DFT results

DFT-r2SCAN predicts that Ca₃AlAs₃ (space group #62) has an average frequency weighted by the Ca partial VDOS of 169 cm-1, an average frequency weighted by the Al partial VDOS of 273 cm-1 and an average frequency weighted by the As partial VDOS of 145 cm-1.